- adsorbate-free Si(100) with buckled Si-Si dimers in a p(2×2) arrangement, Si atom (bonded to 2 H and 2 N) of intact adsorbed SiH2(NHtBu)2, at a coverage of 0.42/nm²: r2SCAN+rVV10 (remark: at best metastable, as a reacted form is lower) length of the shortest silicon–hydrogen bond 1.47 Å, maximum bond distance r$_{max}$(Si–H) 1.48 Å, length of the shortest silicon–nitrogen bond 1.69 Å, maximum bond distance r$_{max}$(Si–N) 1.86 Å, vertical position with respect to the top non-H surface atom prior to adsorption 1.5 Å